Task: estimate the r²SCAN result for a Ga atom (bonded to 4 O; 2.54 Å from the defect) at interstitial H (charge -1; as a hydroxyl; nearest metals Ga at 2.5 Å, Zn at 2.6 Å, Zn at 2.7 Å, In at 2.7 Å and Zn at 2.8 Å) in amorphous InGaZnO₄ quenched at 270 K/ps (remark: such values missed their lab check; a learned potential made the glass; it may ionize in a larger cell; metals trap two of the electrons, and in HSE06 such forms are almost never as stable as charge +1; includes a lasting rearrangement of the glass).
Answer: C_Q (e²qQ/h) of ⁷¹Ga 22.0 MHz and quadrupolar asymmetry 0.76

Q: What does r2SCAN+rVV10 give for an O atom (in C6H19GaHfN3O2; bonded to Ga and Hf) of the adsorbed product of the step Ga-O-H* + Hf(NMe2)4 → Ga-O-Hf(NMe2)3* + HNMe2 (earlier: GaMe3 binds at O-H and loses Me as CH4, then H2O replaces the grafted group's Me with OH, releasing CH4 (twice)) on α-cristobalite SiO2(101) with 4.9 single silanols per nm² (coverage 0.61 per nm²) (remark: the product may have lower forms)?
A: The oxygen–gallium bond length is 1.77 Å, the oxygen–hafnium bond length is 1.92 Å and the height along the surface normal, measured from the adsorbate-free slab's topmost heavy atom is 2.1 Å.